| crystal | space group | case | functional | remark | net magnetic moment [μB per atom] | measured |
|---|---|---|---|---|---|---|
| CoNiCu | P3m1 | uniaxial [1-100] strain of -3%, laterally clamped | PBEsol | - | 0.72 | - |
| HgMn$_{4}$V$_{3}$O$_{12}$ | R-3 | - | PBE+U | - | 1.05 | - |
| Ni$_{3}$Fe | Pmmn | - | r2SCAN | - | 1.27 | Fe0.25Ni0.75 (Pm-3m): saturation moment per atom = 1.22 μB (single crystal, 300 K, atomically ordered, volume magnetization) |
| CrTiCN | Pmmm | shear strain of +1.5% between the [010] and [001] directions | r2SCAN | - | 0.00 | - |
| ordered Ba$_{0.5}$Ca$_{0.5}$RuO$_{3}$ | P4/mmm | - | PBEsol | - | 0.35 | - |
| MoAsF | P-6m2 | - | rVV10 | - | 0.12 | - |
| perovskite thallium manganese fluoride | - | uniaxial [001] strain of +0.75% | r2SCANh | - | 0.00 | - |
| CrCoSn$_{2}$ | P2/m | - | LDA | - | 0.48 | - |
| FeCo2Pd | Pmm2 | - | PBE | - | 1.59 | - |
| VSeTe | P-6m2 | - | rev-vdW-DF2 | - | 0.27 | - |
| ErZrC$_{2}$ | R-3m | - | r2SCAN | - | 0.75 | - |
| Na4Cr3Fe3O12 | F222 | - | PBE+U | - | 1.00 | - |
| LuFe$_{6}$Ge$_{3}$Si$_{3}$ | P-6m2 | uniaxial [0001] strain of +2.4%, laterally clamped | vdW-DF-C09 | - | 0.60 | - |
| TaMoN$_{2}$ | P4/mmm | at the lattice parameters of TaNbN$_{2}$ | TPSS | - | 0.00 | - |
| Fe$_{2}$Ni | Fm-3m | - | revPBE | - | 2.19 | - |
| τ-boride Sc$_{2}$Ni$_{21}$B$_{6}$ | - | - | PBE | - | 0.00 | - |
| TiVCSn | P3m1 | at the lattice parameters of GeVCSn | LDA | - | 0.72 | - |
| Nb4Co7Ge6 | Im-3m | - | PBEsol | - | 0.27 | - |
| 1T-Li$_{2}$MnO$_{2}$ | - | uniaxial [0001] strain of +1.5% | PBE+U | - | 1.00 | - |
| manganese dioxide (MnO$_{2}$) | Fm-3m | - | LDA | - | 0.33 | - |
| nickel oxide (NiO) | Fm-3m | (001)-plane biaxial strain: +2.4% | SCAN | not the ground state; doubtful | 1.00 | - |
| Co$_{2}$NiPtGe$_{2}$Si$_{2}$ | P4mm | - | PBE | - | 0.00 | - |
| ordered ReS1.5Te0.5 | P3m1, No. 156 | - | PBE | - | 0.07 | - |
| MnAu | Pm-3m | - | PBEsol | not the ground state | 2.02 | - |